crystal; symmetry; case; method; remark; result
h-BN; -; B–N defect pair (B_{N}–N_{B}), at the measured lattice, charge 0; r2SCAN; the vacancy's electrons may be shared out unevenly; "Bader charge of B (one atom 3.3 Å from the defect's centre) 2.23 e; Bader charge of B (one atom 3.4 Å from the defect's centre) 2.22 e; Bader charge of B (one atom 3.5 Å from the defect's centre) 2.22 e"
RuAl; Pm-3m; Cd migration by the vacancy mechanism, on Ru's site, paired with a vacancy of Ru; RPBE on r2SCAN geometries; "the same calculation in r2SCAN missed its lab check; an upper bound"; activation energy of diffusion at a fixed vacancy concentration 2.01 eV
amorphous Ga-Zn oxide (Ga:Zn = 1:5); -; "Zn atom (bonded to 4 O; 3.18 Å from the defect) at an O vacancy holding one H (charge -1; as H on metal; the missing O was bonded to 2 Ga and 1 Zn; nearest metals Ga at 1.4 Å, Ga at 1.6 Å, Zn at 1.7 Å, Zn at 3.2 Å and Zn at 3.3 Å)"; HSE06 on r2SCAN geometries; "such values missed their lab check; a learned potential made the glass; it may ionize in a larger cell; metals trap two of the electrons, and in HSE06 such forms are almost never as stable as charge +1"; quadrupole coupling C_Q of ⁶⁷Zn 15.6 MHz
AlN(0001) with a 3:4 ratio of adsorbed F to top-layer Al; -; "surface Al atom (bonded to 3 N, and to O of the adsorbate; 1.9 Å below the adsorbate-free surface's top heavy atom; one of 2 alike) beside intact adsorbed acetic acid, coverage 1.00 per nm²"; HSE06 ΔSCF on r2SCAN+rVV10 geometries; "its lab check passed, but had no case like this; the slab has an unscreened polarization field; the slab's own field lowers the top's lines by roughly 0.55 eV against the substrate's; a bond of the surface opens"; core-level Al 2p3/2 binding-energy shift (relative to the substrate's own line) 0.45 eV
interstitial H in amorphous In-Y oxide (In:Y = 5:1); -; charge -1, with H bonded to In at 1.82 Å, In at 1.90 Å, and 2.23 Å from the nearest O; r2SCAN; "a learned potential made the glass; this method's wavenumbers just missed their lab check"; "highest harmonic wavenumber of H 1546 cm-1; Bader charge of H -0.43 e"
BiSbTe₃; No. 10; Li at an interstitial site (Liᵢ), an ordered alloy, in the growth that favours it most, with chemical potentials relative to the elements of -1.66 eV for Li; r2SCAN+rVV10 with HSE06 band edges; "an unsure finite-size correction; a lower state may be missing; not checked against measurements"; "formation energy with Fermi level at valence band top (charge +1) 0.07 eV; formation energy with Fermi level in mid gap 0.38 eV"
gaseous Ga(NMe2)3; -; name: tris(dimethylamido)gallium; binary-encounter-Bethe (BEB) theory on G0W0 levels//ωB97X-D3(BJ); not checked against measurements; "total electron-impact ionization cross section at 50 eV 27.6 Å²; total electron-impact ionization cross section at 70 eV 29.3 Å²; total electron-impact ionization cross section at 100 eV 28.6 Å²; total electron-impact ionization cross section at 200 eV 22.9 Å²; total electron-impact ionization cross section at 500 eV 13.7 Å²; total electron-impact ionization cross section at 1000 eV 8.39 Å²"
clean Ge(100)-p(2×2) with buckled dimers; -; one impact of a neutral 25 eV Ar atom, incident along the normal, on a line that passes 1.00 Å from Ge 1.6 Å below the top and 1.57 Å from Ge 3.0 Å below the top, slab at 0 K, depths below the host's highest atom, negative above it; r2SCAN molecular dynamics; one trajectory, not a mean; "distance from the projectile to its nearest atom (at 41.8 fs) 2.12 Å; distance from the projectile to its nearest atom (at 82.2 fs) 1.79 Å; distance from the projectile to its nearest atom (at 165.6 fs) 2.95 Å; distance from the projectile to its nearest atom (at 228.6 fs) 2.98 Å; distance from the projectile to its nearest atom (at 300.6 fs) 4.22 Å"
Ruddlesden-Popper Sr5Ti4O13 with 2 Ba for Sr in 2 formula units; -; lowest arrangement found, stress-free, space group Aea2, the ideal Ruddlesden-Popper cell's axes a ≤ b, single domain at 0 K and fixed strain; LDA; "the same calculation in r2SCAN+rVV10 missed its lab check; a very soft mode makes the permittivity uncertain along one axis; functionals disagree on whether it's polar; the cell is polar, so this may be a frozen ferroelectric's response"; "mean static permittivity 600; static permittivity along a 880; static permittivity along b 880; static permittivity along c 47.9"
BPSG with an atomic ratio B:P:Si = 3:2:14 (modeled as Si₂₈B₆P₄O₇₅); -; reaction P-O + CH3OH → P-OCH3 + H-O of one molecule with one P-O bond, at one 1.59 Å bond picked as typical, with the attacked P bonded to 4 O, and the leaving O to 1 P and 1 Si at an angle of 129° to the bond; PBE0-D3(BJ) on r2SCAN+rVV10 geometries; the glass is a bond-switching model; "calculated gap of the cell at Γ (before the molecule comes) 7.73 eV; calculated gap of the cell at Γ (with the molecule beside it, before it reacts) 7.14 eV; calculated gap of the cell at Γ (in the product) 7.75 eV"
Co 6-mer on clean Si(100) reconstructed p(2×2) with buckled dimers; -; lowest form found, unreacted with the surface; HSE06+D3(BJ)//r2SCAN+rVV10; "the same calculation in r2SCAN+rVV10 missed its lab check; an atom lies within the surface; a larger cell may hold a lower, longer shape; rests on an intact structure that is metastable against reacting with the surface; its magnetic state differs between methods"; "binding energy per atom against free atoms (positive if bound) 3.12 eV; energy to split into adsorbed clusters of 4 and 2 atoms 0.87 eV"
amorphous phase of In-Ga-Zn-O with 1:1:4 cation stoichiometry; -; "Ga atom (bonded to 4 O; 3.13 Å from the defect) at interstitial H (charge -1; as H on metal; nearest metals Zn at 1.6 Å, Zn at 1.7 Å, Ga at 3.0 Å, Ga at 3.1 Å and Zn at 3.6 Å)"; LAK on r2SCAN geometries; "such values missed their lab check; a learned potential made the glass; usually not the lowest form at this charge"; quadrupole coupling C_Q of ⁷¹Ga 15.7 MHz
clean (0001) surface of cobalt; -; "surface Co atom (bonded to 9 Co, and to N of the adsorbate; 0.2 Å above the adsorbate-free surface's top heavy atom) beside reacted SiMe3(NHSiMe3) (split into C5H16NSi2 (on Co) and CH3 (on Co)), coverage 0.68 per nm²"; r2SCAN ΔSCF on r2SCAN+rVV10 geometries; "its lab check passed, but had no case like this; other products may be lower; about the mean of a spin-split line"; "core-level Co 2p3/2 binding-energy shift (relative to the substrate's own line) -0.12 eV; initial-state part of the Co 2p3/2 shift (relative to the substrate's own line) -0.10 eV; final-state (screening) part of the Co 2p3/2 shift (relative to the substrate's own line) -0.02 eV"
Ag segregant at the N-terminated Mo(110)/TiN(111) coincidence interface; -; one solute atom per 0.98 nm², matched at 14:13 surface cells, rotated by 0.8°, TiN strained by 0.2% and -2.7%; r2SCAN; "not checked against measurements; an idealized interface, with no sites tried inside the TiN; the fracture surfaces are metastable"; free-surface segregation energy from a substitutional site in bulk Mo (negative if bound) (solute on the TiN fracture surface) -1.77 eV
gas-phase formation of SiH₂(OCH₃)₂ and SiH₃OCH₃ from SiH(OCH₃)₃ and SiH₄ via ligand exchange; -; -; transition-state theory with Eckart tunneling on ωB97M-V//ωB97X-D3(BJ); "not checked against measurements; part of the path wasn't followed, so the barrier may be higher"; "log10 of the reaction probability per collision (100 °C, high-pressure limit) -20.3; log10 of the reaction probability per collision (200 °C, high-pressure limit) -17.1; log10 of the reaction probability per collision (300 °C, high-pressure limit) -14.9; log10 of the reaction probability per collision (400 °C, high-pressure limit) -13.4"
an O vacancy near the interface of GeO2 on Ge(111); -; 3.6 Å into the amorphous GeO2 from interface 1, at a site bonded to 2 Ge; HISS; "one site in one model; shallow levels aren't counted"; stable charge across the gap of Ge 0.00 e
amorphous InGaZnO4 of low density (5.53 g/cm³); -; "O atom (bonded to 1 Ga and 2 Zn; 3.21 Å from the defect) (the higher in coupling of 2 such) at two interstitial H from a split H2 (charge 0; as one H on metal and a hydroxyl; the metals nearest to either H are Zn at 1.7 Å, Zn at 1.7 Å, Zn at 2.3 Å, Ga at 2.4 Å and Ga at 2.6 Å)"; HSE06 on r2SCAN geometries; "such values missed their lab check; a learned potential made the glass"; quadrupole coupling C_Q of ¹⁷O 5.82 MHz
Si₀.₅Ge₀.₅(100) p(2×2), clean, with buckled (asymmetric) dimers; -; "etch step (*Ge)(*GeF)(*Si)SiF → the surface without it + SiF2(g) (SiF2 leaving, with its neighbour's F; once the site has reacted with 1 F2), 1.22 nm² cell"; r2SCAN+rVV10; "not checked against measurements; for the first to leave a perfect terrace; it's only for a move to another site; one random arrangement of the alloy"; reaction energy (to the adsorbed products, before desorption) 2.65 eV
amorphous phase of In-Ga-Zn-O with 3:1:1 cation stoichiometry; -; "O atom (neighbours Ga at 1.87 Å (which has 4 O), In at 2.04 Å (5 O), In at 2.04 Å (4 O); 2.4 Å from the defect) at an O vacancy holding one H (charge +1; as H on metal; the missing O was bonded to 4 In; nearest metals In at 2.1 Å, In at 2.3 Å, In at 2.3 Å, In at 2.5 Å and In at 3.1 Å)"; r2SCAN; "such values missed their lab check; a learned potential made the glass"; "quadrupole coupling C_Q of ¹⁷O 5.47 MHz; field-gradient asymmetry η 0.37"
single O adatom on clean InP(110); -; -; PBEsol; the same calculation in r2SCAN+rVV10 missed its lab check on barriers; hopping diffusion barrier in the second easiest direction 1.867 eV
1L Al₂S₂Se (α-In₂Se₃ prototype, bottom→top S-Al-S-Al-Se); -; relaxed from a polar start, fourfold metal below and sixfold above; r2SCAN+rVV10; not checked against measurements; calculated band gap 1.50 eV
V_O near the m-HfO₂(001)/a-SiO₂ interface; -; 1.5 Å into the monoclinic HfO2 from interface 1; TASK; "one site in one model; a metastable level in HSE06; the defect moves or rebonds away from this site; the same calculation in HSE06 missed its lab check"; "transition level above valence band of monoclinic HfO2 (+2/+1) 3.93 eV; transition level above valence band of monoclinic HfO2 (-1/-2) 4.94 eV"
amorphous phase of In-Ga-Zn-O with 4:1:1 cation stoichiometry; -; "O atom (bonded to 3 In; 2.99 Å from the defect) at interstitial H (charge -1; as H on metal; nearest metals Ga at 1.6 Å, In at 2.8 Å, In at 3.1 Å, In at 3.3 Å and Ga at 3.3 Å)"; r2SCAN; "not checked against measurements; a learned potential made the glass; usually not the lowest form at this charge; without the cell's charged background, about 0.2 eV higher per unit of positive charge; with the core hole its sign may differ"; "initial-state O 1s binding-energy shift (relative to its element's mean in the defect-free film) -0.49 eV; initial-state O 1s binding-energy shift (relative to the same atom without the defect) -0.09 eV"
adsorbate-free cubic-phase TaN(100) with structural distortion; -; Ru atom (bonded to 4 O, and to N of the surface) of intact adsorbed RuO4, coverage 0.65 per nm²; PBEsol ΔSCF on r2SCAN+rVV10 geometries; "not checked against measurements; the thin slab distorts; the surface is metastable, as it has a lower form; partly dissociated, with a bond stretched by over 18%; may be in another magnetic state; the slab is probably too thin, so it may be 0.4 eV off; a bond of the surface opens; less sure for a transition metal in a compound"; core-level Ru 3d5/2 binding-energy shift (relative to Ru bonded to 4 O in gaseous RuO4, after adding the adsorbate-free surface's work function) -11.74 eV
amorphous phase of In-Ga-Zn-O with 3:2:1 cation stoichiometry; -; O atom (bonded to 1 In and 2 Ga at 1.84 to 2.15 Å), defect-free, quenched sample 8; r2SCAN; "such values missed their lab check; a learned potential made the glass"; "quadrupole coupling C_Q of ¹⁷O 5.48 MHz; field-gradient asymmetry η 0.24"
the sublimation 1/2 In2(hmds)4Cl2(s) → InC12ClH36N2Si4(g); -; molecular crystal, space group P-1, 2 formula units per primitive cell; r2SCAN-D4//rev-vdW-DF2; the same calculation in rev-vdW-DF2 missed its lab check on differences between like compounds; "static sublimation energy (no vibrations) 128.8 kJ/mol; sublimation enthalpy at 298 K (estimated as the static energy minus 2RT) 123.9 kJ/mol"
Mo₃Si; No. 223; Hf diffusion by exchange with a vacancy, on Mo's site, paired with a vacancy of Mo; r2SCAN; "not checked against measurements; activation energies built on it missed their lab check"; "migration barrier (in all three dimensions) 3.71 eV; top of the highest hop in which the guest moves (above the lowest guest-vacancy pair) 3.71 eV"
gaseous SiMe2(OEt)2; -; name: diethoxydimethylsilane; binary-encounter-Bethe (BEB) theory on G0W0 levels//ωB97X-D3(BJ); not checked against measurements; "total electron-impact ionization cross section at 12 eV 0.426 Å²; total electron-impact ionization cross section at 15 eV 2.46 Å²; total electron-impact ionization cross section at 20 eV 7.90 Å²; total electron-impact ionization cross section at 30 eV 16.1 Å²; total electron-impact ionization cross section at 50 eV 22.9 Å²; total electron-impact ionization cross section at 70 eV 24.5 Å²"
V_Ga near the Al₂O₃/In₀.₅Ga₀.₅As(001) interface with As termination; -; 5.4 Å into the In0.5Ga0.5As from interface 2, the lower As-terminated (001) face of In0.5Ga0.5As against Al2O3, at a site bonded to 4 As; HSE06; "one site in one model; the defect moves or rebonds away from this site; includes a wider rearrangement of the stack; not converged with the cell's size; this method missed its lab check"; effective correlation energy U (charge 0) -0.42 eV
bilayer of GaSe-type GaInSe2 (Se-In-Ga-Se from the bottom) on GaSe-type GaInSe2 (Se-Ga-In-Se from the bottom) in AbbA CbbC stacking; -; sites lettered from the bottom, anions in capitals; HSE06-D3(BJ) on r2SCAN+rVV10 geometries; "not checked against measurements; sensitive to the layer spacing, which this method didn't relax"; energy relative to AbbA BaaB stacking -1.58 meV per unit cell
wurtzite GaN; -; Al–Li defect pair (Al_{Ga}–Li_{Ga}), net spin 3 μB at charge +1 and 2 μB at charge 0; DD-r2SCAN; "the same atoms are lower as another defect; the spin is unsure; such values missed their lab check"; "vertical emission energy if radiative (electron capture at charge +1) 2.72 eV; vertical photoionization energy (hole release from charge +1) 0.97 eV"
ZrB2; P6/mmm; Pt on B's site, rich limits set by the pure elements or spontaneous vacancies, ignoring other compounds; PBEsol on r2SCAN geometries; "not checked against measurements; may not be converged with the cell's size"; "solution energy (Zr-rich, Pt from bulk Pt) 2.15 eV; solution energy (B-rich, Pt from bulk Pt) 3.77 eV"